DFT results

film of TiSb₂(112) on RbSmS₂(10-14)
functional: r²SCAN+rVV10 with HSE06 band edges
remark: this method failed a lab check: a barrier's change between two metals on one substrate; 4f levels left out
electron Schottky barrier: 1.06 eV
hole Schottky barrier: 2.03 eV

film of PaN(100) on ZnAs₂(100)
functional: r²SCAN+rVV10
remark: this method failed a lab check: work of separation
interfacial work of separation: 1.21 J/m^2

film of CaF₂(111) on In₂Si₂O₇(110)
functional: r²SCAN+rVV10
interfacial work of separation: 1.04 J/m^2
minimum interfacial distance: 2.15 Å
interface dipole: -0.76 eV

Fm-3m HfO2(110) on R-3c IrF3(10-14)
functional: r²SCAN+rVV10 with HSE06 band edges
valence band lineup (HfO₂ measured from IrF₃): -1.24 eV
conduction band lineup (HfO₂ measured from IrF₃): 0.96 eV